Simulation summary

Task: estimate the DFT-r2SCAN result for a freestanding sheet of GeBrI in #156 (number of layers: 1) (remark: doubtful).
Answer: valence band maximum below the vacuum level 6.2 eV